Simulation summary

r²SCAN+rVV10 predicts that GaSiSe in R-3m (remark: without LO-TO splitting) has a highest optical phonon frequency at Γ of 514 1/cm.
r2SCAN predicts that K2Cu3Ge5O14 in P-1, no. 2 (remark: without LO-TO splitting) has a highest optical phonon frequency at Γ of 893 1/cm.
r2SCAN predicts that MgPtSi in Pnma, no. 62 (remark: without LO-TO splitting) has a highest optical phonon frequency at Γ of 390 1/cm.
r²SCAN+U predicts that Sr3MnO5 in I4/mcm, no. 140 (remark: has imaginary modes; without LO-TO splitting) has a highest optical phonon frequency at Γ of 768 1/cm.
r2SCAN predicts that strontium selenite (SrSeO3) in P21/m, no. 11 (remark: has imaginary modes; without LO-TO splitting) has a highest optical phonon frequency at Γ of 809 1/cm.
r2SCAN predicts that Sr3In(BO3)3 in R-3, no. 148 (remark: without LO-TO splitting) has a highest optical phonon frequency at Γ of 1316 1/cm.
r2SCAN gives Au7P10I in P-31m, no. 162 (remark: without LO-TO splitting) a highest optical phonon frequency at Γ of 523 1/cm.
r2SCAN predicts that tantalum pentoxide (Ta2O5) in Pmmn, no. 59 (remark: without LO-TO splitting) has a highest optical phonon frequency at Γ of 1005 1/cm.
r2SCAN gives Be4TeO7 in F-43m, no. 216 (remark: without LO-TO splitting) a highest optical phonon frequency at Γ of 986 1/cm.
r²SCAN+rVV10 gives CoFeS2 in Aem2 (remark: without LO-TO splitting) a highest optical phonon frequency at Γ of 360 1/cm.
r²SCAN+rVV10 predicts that SnIr2S5 in P2/m (remark: without LO-TO splitting) has a highest optical phonon frequency at Γ of 464 1/cm.
r2SCAN predicts that Bi12TiO20 in I23, no. 197 (remark: without LO-TO splitting) has a highest optical phonon frequency at Γ of 718 1/cm.
r2SCAN predicts that ordered Sc0.25Al0.75N in Cm, no. 8 (remark: without LO-TO splitting) has a highest optical phonon frequency at Γ of 751 1/cm.
r²SCAN+rVV10 gives Ba5SrS6 in C2/m (remark: without LO-TO splitting) a highest optical phonon frequency at Γ of 235 1/cm.
r²SCAN+rVV10 gives SrCaSeS in R3m (remark: without LO-TO splitting) a highest optical phonon frequency at Γ of 239 1/cm.
r2SCAN predicts that YRhIn in P-62m (remark: has imaginary modes; without LO-TO splitting) has a highest optical phonon frequency at Γ of 184 1/cm.
r²SCAN+U predicts that tetragonal BiCoO3 in P4mm (remark: without LO-TO splitting) has a highest optical phonon frequency at Γ of 715 1/cm.
r²SCAN+U predicts that KBaFeO3 in Cmce, no. 64 (remark: without LO-TO splitting) has a highest optical phonon frequency at Γ of 781 1/cm.
r²SCAN+rVV10 gives Ba2TiSe3S in Immm (remark: has imaginary modes; without LO-TO splitting) a highest optical phonon frequency at Γ of 275 1/cm.
r2SCAN predicts that tripotassium hydrogen diselenate (K3HSe2O8) in C2/c, no. 15 (remark: has imaginary modes; without LO-TO splitting) has a highest optical phonon frequency at Γ of 1612 1/cm.
r2SCAN predicts that LaPdGe2 in Cmcm, no. 63 (remark: without LO-TO splitting) has a highest optical phonon frequency at Γ of 232 1/cm.
r2SCAN predicts that half-Heusler LiCdAs (remark: without LO-TO splitting) has a highest optical phonon frequency at Γ of 264 1/cm.
r2SCAN gives skutterudite SrRu4Sb12 (remark: without LO-TO splitting) a highest optical phonon frequency at Γ of 221 1/cm.
r2SCAN gives TiV2Se4 in C2/m, no. 12 (remark: without LO-TO splitting) a highest optical phonon frequency at Γ of 263 1/cm.
r²SCAN+rVV10 predicts that K2NiVS4 in Fddd, no. 70 (remark: without LO-TO splitting) has a highest optical phonon frequency at Γ of 473 1/cm.
r2SCAN gives ordered Ba0.75Sr0.25O in Pm-3m, no. 221 (remark: has imaginary modes; without LO-TO splitting) a highest optical phonon frequency at Γ of 234 1/cm.
r2SCAN gives CuAlCr4S8 in F-43m, no. 216 (remark: without LO-TO splitting) a highest optical phonon frequency at Γ of 428 1/cm.
r2SCAN gives ZnBeS2 in Pmn21, no. 31 (remark: without LO-TO splitting) a highest optical phonon frequency at Γ of 584 1/cm.
r²SCAN+rVV10 gives Ba3Sr2CaS6 in C2/m, no. 12 (remark: without LO-TO splitting) a highest optical phonon frequency at Γ of 247 1/cm.
r²SCAN+U predicts that Co2(PO4)(OH) in Pnnm (remark: without LO-TO splitting) has a highest optical phonon frequency at Γ of 3766 1/cm.
r2SCAN predicts that SmPS4 in I41/acd (remark: without LO-TO splitting) has a highest optical phonon frequency at Γ of 596 1/cm.
r2SCAN gives Ba2BiZrO6 in P-1 (remark: has imaginary modes; without LO-TO splitting) a highest optical phonon frequency at Γ of 702 1/cm.